DFT results

We ran LAK on neutral Sc$_{Si}$ in Sc$_4$Ir$_7$Si$_6$ in Im$\bar{3}$m, #229 (34-atom cell, from the pure elements) (remark: doubtful: it includes the strain energy of another functional's geometry) and found that its E$_f$ is 1.23 eV.